DFT results

Within r2SCAN, the (001) surface of Ruddlesden–Popper Sr3Ti2O7 (I4/mmm) (remark: on (001), next to O and Sr) is found to have a dissociation barrier of adsorbed H2 (r2SCAN) of 0.30 eV, an adsorption energy ΔE_ads of H2 dissociated into neighboring fragments, calculated with r2SCAN of 0.19 eV and a r2SCAN TS energy for H2 dissociation relative to the gas-phase molecule and clean surface of 0.22 eV.
Sb on Ge's site in chalcopyrite ZnGeP2 (I-42d) was studied in the study of a defect (r²SCAN, along one configuration coordinate), where its full width at half height of the defect luminescence band at 300 K equals 0.32 eV and its total Huang-Rhys (HR) factor of the defect centre equals 10.5.
The (111) surface of Al2ZrMg (P4/mmm) was studied in r2SCAN, where its electron work function equals 4.26 eV.
Within r²SCAN+rVV10, Al4CO4 (Cmc2_1) is found to have a G of 72 GPa and a Young's modulus E of 185 GPa.
Within r2SCAN, GaSrGe (P6_3/mmc) is found to have a net magnetization of 0.00 Bohr magnetons per atom.
The (10-11) surface of Hg3La2O6 (R-3c) was studied in r2SCAN, where its E_surf equals 0.54 J/m².
CaB2O4 (Pbcn) (compare: structure) was studied in LDA, where its band gap calculated within the local density approximation equals 5.38 eV.
IrP3O9 (P-1) was studied in r2SCAN, where its density equals 3.93 g cm⁻³, its energy above the lowest-energy combination of other phases equals -35 meV/atom and its cohesive energy equals 5.24 eV per atom.
Within r2SCAN, Sn2Pt2Ba (C2/m) is found to have an average formation energy E_f for a vacancy set of 1.04 eV.
Within r2SCAN, SnPd5P (P4/mmm) is found to have a ΔEf of -0.55 eV per atom.
Ni7SnO16 (P-3m1) was studied in r²SCAN+U+rVV10, where its G equals 52 GPa and its Young's modulus E equals 129 GPa.
Within r2SCAN, the (111) surface of InAg5Ca (Pnma) is found to have an electron work function of 3.50 eV.
Within r2SCAN, an interstitial carbon atom in Al5Co2 (P6_3/mmc) is found to have a binding energy of a single interstitial C atom of -2.20 eV, an effective volume of one added carbon atom of 2.7 Å3 and a difference in total cell magnetic moment (with minus without one interstitial C atom) of 0.00 μ_B.
Within the study of a defect in HSE06 (with r²SCAN's lattice and size correction), magnesium-site antimony in Cd7MgO8 (P3m1) is found to have a HSE06 depth of the defect's deepest level from the nearer band edge of 0.36 eV.
Within r2SCAN, La3B2N4 (Immm) is found to have a ΔEf of -1.52 eV per atom.
Within r²SCAN+U, MnF3 (C2/c) is found to have a net magnetization of 1.00 Bohr magnetons per atom.
An interstitial hydrogen atom in Mg3BN3 (P4/mmm) was studied in the study of a defect (r²SCAN, against HSE06's band edges), where its mid-gap defect formation energy in the most favourable chemical-potential limit equals 0.41 eV.
Within r2SCAN, the (0001) surface of Ti6N (P-31m) is found to have an electron work function of 4.57 eV.
TiCu3 (Pmmn) was studied in r2SCAN, where its G equals 58 GPa and its Young's modulus E equals 156 GPa.
Within G0W0 with the Wannier-Mott model (from r²SCAN), CaSrSi (Pnma) (remark: with the binding by the Wannier-Mott model) is found to have a computed Eg^opt (G0W0+BSE) of 0.99 eV and an energy of the lowest-lying direct excitonic state at the G₀W₀+BSE level of 1.01 eV.
Within r2SCAN, BeCsAsO4 (Pna2_1) is found to have a computed minimum direct band gap of 4.99 eV.
Within r2SCAN, MnBa2Ge2OS6 (P-42_1m) is found to have a ΔEf of -1.50 eV per atom.
The (11-20) surface of Mg4CdS5 (P3m1) was studied in the study of adsorption in HSE06 (starting from r²SCAN+rVV10's structures), where its CO adsorption energy (HSE06) equals -0.41 eV.
The (110) surface of Sn2CuAs3 (Cc) was studied in RPBE, where its E_surf equals 0.41 J/m².
Within r²SCAN+rVV10, Chevrel-phase Mo3Se4 is found to have an elongation of the Wulff shape of 1, a flatness of the equilibrium crystal habit of 1.03, a ⟨γ⟩_Wulff of 0.522 J/m², a formation energy of a 5-nanometer particle of -0.497 eV per atom and a Wulff crystal sphericity of 0.88.
The (01-18) surface of Ti4C3N (R-3m) was studied in r²SCAN+rVV10, where its E_surf equals 1.94 J/m².
Al4FeMn3 (P4/mmm) was studied in r2SCAN, where its bulk modulus equals 105 GPa.
A neutral nitrogen vacancy in Th3AsN3 (R3m) (in the nitrogen-rich limit) was studied in r2SCAN, where its defect formation energy equals 3.80 eV.
The (111) surface of Cu2PbO2 (C2/c) was studied in r2SCAN, where its ionisation energy equals 4.41 eV.
CuRhLa (Pnma) was studied in r2SCAN, where its mean atomic volume equals 19.5 Å3/atom.
SnCu2Se2S (Cc) was studied in HSE06, where its computed electronic band gap equals 0.27 eV.
Within r2SCAN, orthorhombic Sr2Si is found to have a G of 19 GPa and a Young's modulus E of 47 GPa.